Relaxed structures from a DFT study of these cases:
- C on O's site with added H near the interface of amorphous Al2O3 on amorphous InGa3Zn2O8
- C on O's site near the interface of amorphous Al2O3 on amorphous InGa3Zn2O8

They can include metastable forms and reference structures, such as a clean host or a free molecule. Learned potentials proposed many of the starting structures, and made any amorphous part.

A periodic cell (Al52Ga30In10O158Zn20), relaxed in r2SCAN:
270
Lattice="11 0 0 0 11 0 0 0 25.3497" pbc="T T T"
O 7.893 9.337 0.189
O 0.329 9.865 0.32
Ga 8.355 4.046 0.427
In 2.504 3.826 0.569
O 5.54 7.162 0.592
Zn 7.595 0.261 0.656
Zn 3.637 0.597 0.693
Ga 9.61 9.047 0.945
Ga 5.504 5.181 0.995
Ga 3.442 7.322 1.039
O 5.839 3.129 1.221
O 3.665 5.439 1.172
O 9.009 5.559 1.228
O 1.529 7.704 1.204
In 0.052 6.172 1.318
O 3.065 2.191 1.728
O 8.955 2.863 1.686
O 3.344 10.015 1.731
O 0.396 0.926 1.81
Zn 10.901 2.789 1.859
Zn 1.483 9.686 1.951
O 6.306 0.327 2.111
O 9.03 10.519 2.098
O 0.856 4.404 2.338
O 9.914 7.786 2.356
Ga 6.046 2.039 2.656
O 6.015 5.469 2.788
O 3.962 7.754 2.8
Zn 8.366 6.403 2.909
O 7.258 7.988 2.951
Ga 10.315 0.279 3.215
Ga 5.659 7.247 3.332
Zn 8.679 3.602 3.443
In 7.338 9.995 3.407
Ga 2.893 1.962 3.528
Ga 3.879 9.804 3.483
O 0.445 9.778 3.648
O 1.02 6.693 3.842
O 4.7 2.504 3.923
O 7.282 2.328 4.006
Ga 10.773 8.039 3.983
O 2.855 0.275 4.13
Zn 4.876 4.591 4.07
Ga 1.355 4.793 4.1
O 10.045 1.854 4.181
O 5.502 9.803 4.33
O 8.665 5.204 4.406
Zn 2.851 7.137 4.433
O 1.802 2.931 4.595
O 3.157 5.214 4.751
O 8.764 10.624 4.859
O 3.122 8.895 5.071
Ga 8.376 1.429 5.25
O 5.322 7.192 5.15
Zn 1.704 10.224 5.228
Ga 5.578 2.394 5.634
O 9.972 7.895 5.589
O 5.916 4.22 5.698
Zn 10.833 2.845 5.783
O 0.576 4.682 5.822
Ga 4.999 8.916 5.991
O 6.77 1.151 6.304
In 7.7 5.027 6.367
O 8.981 2.7 6.48
In 2.505 3.898 6.596
Zn 4.674 6.176 6.604
Zn 10.735 6.266 6.572
In 8.969 9.383 6.646
O 4.069 2.446 6.734
O 0.509 10.216 6.692
O 6.894 9.124 6.869
O 4.569 10.534 6.958
O 1.018 2.442 7.42
O 1.331 7.056 7.369
O 9.187 5.763 7.517
Ga 6.336 10.718 7.638
Zn 1.452 0.545 7.705
O 6.245 6.107 7.747
O 4.266 8.051 7.665
Ga 0.748 8.687 7.836
O 3.632 5.159 7.873
O 8.623 10.996 8.107
In 8.062 2.055 8.321
Ga 4.401 1.833 8.424
O 7.172 3.889 8.477
O 9.982 8.723 8.478
Ga 3.809 9.765 8.528
O 3.068 0.687 8.837
O 6.103 1.216 8.81
Zn 2.702 6.768 8.799
Ga 5.499 4.671 8.861
O 2.009 9.45 8.886
Ga 0.354 2.699 9.156
Zn 8.768 4.922 9.177
In 5.855 7.656 9.188
O 5.542 9.81 9.416
O 9.606 3.101 9.482
O 0.181 0.808 9.592
O 4.437 3.234 9.611
O 1.53 3.995 9.763
Ga 9.549 10.8 9.759
Ga 9.326 7.867 10.009
Zn 1.83 0.019 10.313
O 3.924 7.39 10.318
O 7.557 7.716 10.35
O 5.785 5.636 10.377
O 9.645 6.109 10.449
O 1.378 7.131 10.416
Zn 6.283 0.276 10.6
O 8.23 0.883 10.579
Ga 3.016 3.396 10.761
O 9.881 9.429 10.99
In 0.498 5.435 11.082
O 2.965 9.912 11.299
O 2.423 1.778 11.447
Ga 2.422 8.2 11.523
In 9.155 2.455 11.631
Zn 7.433 6.024 11.569
Ga 4.5 6.235 11.704
O 10.983 3.529 11.927
O 8.129 4.22 12.083
O 3.46 4.623 12.057
O 5.427 0.951 12.203
Zn 3.707 0.222 12.445
O 10.405 1.066 12.827
Ga 1.154 1.611 12.797
Ga 10.035 9.144 12.842
O 5.927 6.176 12.878
O 3.449 7.47 12.902
O 0.764 8.469 12.984
O 0.586 5.738 13.248
O 8.538 8.036 13.158
O 2.11 0.218 13.569
Al 0.131 4.109 13.589
Ga 6.31 1.498 13.719
O 8.136 2.006 13.698
Zn 4.341 4.113 13.7
Al 7.903 3.935 13.814
O 6.111 3.458 14.006
O 1.328 2.921 14.074
Al 0.833 7.185 14.186
Ga 7.338 8.876 14.229
O 6.716 10.55 14.349
O 9.664 4.019 14.502
O 9.72 10.084 14.454
Ga 9.526 0.981 14.592
O 7.77 5.617 14.561
Al 3.77 7.61 14.642
Al 6.041 6.087 14.66
O 4.281 5.778 14.921
O 5.776 7.889 14.928
O 3.459 9.371 15.217
Al 2.148 10.575 15.153
O 2.175 6.887 15.263
O 10.472 7.515 15.288
O 5.375 1.294 15.398
Al 8.93 6.668 15.411
O 3.314 3.533 15.564
Al 2.731 5.248 15.848
Al 1.41 2.622 15.853
O 2.525 1.144 16.025
O 10.614 2.01 15.953
O 8.138 8.236 15.967
Al 10.059 9.155 15.978
O 0.781 9.867 16.042
Al 6.589 0.141 16.099
O 8.374 0.476 16.088
Al 4.077 2.1 16.18
O 0.888 4.381 16.167
Al 10.011 3.837 16.28
O 8.158 3.258 16.611
O 6.399 6.022 16.597
O 9.227 5.523 16.766
Al 6.258 7.861 16.801
Al 4.121 9.425 16.879
O 5.834 9.776 16.948
Al 7.58 4.849 17.09
O 4.276 7.702 17.132
Al 8.321 1.673 17.355
O 2.76 5.382 17.61
O 2.957 10.356 17.724
O 6.708 1.2 17.759
O 1.57 2.597 17.84
Al 1.222 9.71 17.765
O 4.208 1.969 17.942
O 10.26 9.194 18.002
O 10.3 3.591 18.151
Al 1.305 4.44 18.198
Al 3.029 7.027 18.206
O 1.554 8.044 18.213
Al 2.609 1.104 18.257
O 0.849 0.267 18.547
O 6.776 8.059 18.494
O 9.399 1.06 18.578
Al 10.956 1.952 18.593
O 0.274 5.834 18.593
O 7.723 4.963 18.846
Al 9.625 5.16 18.917
Al 10.896 7.537 18.95
Al 5.589 1.621 19.011
Al 9.531 10.405 19.248
O 9.17 6.973 19.265
Al 7.454 6.714 19.362
Al 6.252 9.539 19.47
O 4.519 9.002 19.586
O 3.521 6.612 19.837
O 7.953 10.089 19.933
O 5.46 0.171 19.963
O 2.84 0.903 20.014
O 1.863 4.176 20.065
O 0.373 1.92 20.3
O 6.274 2.771 20.271
O 6.037 6.217 20.319
Al 1.116 0.192 20.466
Al 3.765 10.42 20.509
O 9.898 4.783 20.635
O 2.097 9.624 20.597
O 0.297 7.572 20.682
Al 4.853 7.611 20.681
O 10.461 10.38 20.731
Al 6.092 4.533 20.845
Al 2.918 5.348 20.852
O 6.395 8.609 21.175
Al 1.261 2.996 21.286
O 4.353 4.428 21.434
Al 0.051 5.963 21.459
Al 1.8 8.147 21.59
Al 7.708 9.652 21.678
Al 6.865 1.829 21.751
O 1.786 6.132 21.952
O 3.639 8.07 21.957
O 8.526 2.375 22.117
O 7.371 4.775 22.125
Al 9.168 4.217 22.173
O 1.06 0.381 22.269
O 6.899 0.116 22.42
O 2.63 2.499 22.403
O 3.975 10.918 22.353
O 0.176 3.761 22.459
Al 10.688 10.215 22.562
O 9.111 9.117 22.658
Al 4.133 3.328 22.803
O 9.844 6.039 22.772
O 5.721 2.534 22.895
Al 2.546 0.778 23.014
O 0.847 8.815 23.058
O 5.146 6.301 23.268
Al 5.391 10.744 23.411
Al 6.726 5.719 23.499
Al 9.326 7.527 23.541
Al 4.294 7.779 23.538
Al 8.961 1.863 23.769
O 10.122 0.548 23.992
O 7.666 7.122 24.008
O 5.521 9.066 23.974
O 9.356 3.665 24.158
Al 0.154 3.923 24.186
O 4.12 3.439 24.544
O 2.962 7.972 24.65
O 2.202 0.493 24.687
O 5.152 0.78 24.814
O 7.57 1.813 24.835
Al 5.778 2.499 24.822
Al 1.131 8.382 24.809
O 6.75 4.622 24.922
O 1.012 5.166 25.024
O 10.336 7.707 24.985
Al 6.665 8.192 25.05
O 0.641 2.574 25.199
Al 0.529 0.71 25.314
